crystal  system  functional  remark  distance from the Si atom to its nearest neighbour, Te (charge +1) [Å]  displacement of the Si atom from the lattice site (charge +1) [Å]
alpha-molybdenum ditelluride  Si<sub>Mo</sub>  r2SCAN+rVV10  this charge state isn't settled  2.61  1.16